Crystal & Symmetry & System & Functional & Density of states within about 0.2 eV of the Fermi energy [states/eV per atom] \\
\hline
Ag$_2$CuSn & #11 & - & PBE & 0.248 \\
CuPt-type GaAs$_{0.5}$Sb$_{0.5}$ & - & 3 GPa & PBE & 0.021 \\